Task: estimate the r2SCAN meta-GGA result for BaAu2GaSn (P4/nmm).
Answer: heat of formation -0.63 eV per atom

Q: What does HSE06 hybrid DFT give for SiSb (C2/m)?
A: The theoretical direct gap Eg^dir is 1.21 eV, the theoretical band-gap energy (incl. SOC) is 0.95 eV and the theoretical minimum vertical band gap in the presence of SOC is 1.19 eV.

Q: What does r2SCAN meta-GGA give for Ti2MnPt2CuAl2 (P-4m2) (remark: metallic, and in good metals electrons carry most of the heat)?
A: The ratio of bulk modulus to shear modulus is 3.23, the longitudinal wave speed cL is 4.89 km/s, the transverse speed of sound is 2.29 km/s, the mean sound velocity vm is 2.58 km/s, the ΘD is 315 K and the minimal lattice thermal conductivity (k_min) is 0.89 W/m·K.

Task: estimate the r2SCAN meta-GGA result for HoRe2 (P63/mmc).
Answer: imaginary part of the interband dielectric function at 0.5 eV 70, imaginary part of the interband dielectric function at 0.75 eV 71, imaginary part of the interband dielectric function at 1 eV 49, imaginary part of the interband dielectric function at 1.25 eV 48, imaginary part of the interband dielectric function at 1.5 eV 40 and imaginary part of the interband dielectric function at 2 eV 27

Task: estimate the r2SCAN meta-GGA result for ScFeCo2C (P4/mmm).
Answer: avg. Bader charge (Sc) 1.52 e, avg. Bader charge (Fe) 0.08 e, avg. Bader charge (Co) -0.13 e and avg. Bader charge (C) -1.35 e

Task: estimate the r2SCAN meta-GGA result for Fe2Ni3 (R-3m).
Answer: elastic constant C11 328 GPa, elastic constant C12 134 GPa, elastic constant C13 112 GPa, elastic constant C33 387 GPa, elastic constant C44 57.7 GPa and elastic constant C14 -37.8 GPa

Task: estimate the r2SCAN meta-GGA result for Cu2Au3Zn4 (C2/m).
Answer: modulus of elasticity in shear 27.2 GPa, Young's modulus E 76.5 GPa, negative ratio of transverse to axial strain 0.41, volumetric mass density 12.4 g/cm3, incompressibility K 135 GPa and universal anisotropic index 3.6

Task: estimate the r2SCAN+U result for RbYbCoO3 (Cmcm).
Answer: electron DOS effective mass 23 mₑ, electron effective density of states (Nc) at 300 K 2.8e+21 cm^-3, energy difference from the first conduction band to the next with the same spin 0.00 eV, hole effective mass 2.5 mₑ, valence-band density-of-states effective mass 4.3 mₑ and NV (300 K) 2.2e+20 cm^-3